First-principles data

formula  symmetry  system  theory  remark  result
Sc3Rh2PdGa3  #189  -  PET-OMat-S (machine-learned potential)  without LO-TO splitting  highest zone-center phonon frequency 231 cm-1
Cu2CdGeSe2S2  #42  -  r²SCAN  -  volume 21 Å³/atom
CaTaIr  #129  -  PBEsol  -  volume 23 Å³/atom
MgLa2  #63  (001) surface, 8.6-Å-thick slab  r2SCAN+SOC  doubtful: the cells may differ in a second way, such as a distortion that only some of them made, so their differences needn't come from the stated change  work function 3.1 eV
Mg4LaIr2  #136  (100) surface, 12.6-Å-thick slab  HSE06  -  density of states within about 0.2 eV of the Fermi level 0.340 states/eV per atom
Ta5W  #123  (110) surface, 6.9-Å-thick slab  PBEsol  -  work function 4.9 eV
NiSi2  Fm-3m  Ta substituting for Ni, 1 in 8  r²SCAN  -  density of states within about 0.4 eV of the Fermi level 0.338 states/eV per atom
Ag2GeS3  #8  -  PBEsol  -  density of states within about 0.4 eV of the Fermi level 0.124 states/eV per atom
ZrPtIn  F-43m  (110) surface, 11.2 Å film  HSE06  -  calculated band gap 0.0 eV
Ba4Cu3  #12  -  r²SCAN  -  formation energy 0.1 eV/atom
rhombohedral lanthanum cobalt manganite  -  (11-20) surface, 5.5-Å-thick slab  r²SCAN  -  surface energy 1.1 J/m2
Mg2ZnS2Se  #36  (110) surface, 6.0-Å-thick slab  PBEsol  -  electron affinity 3.3 eV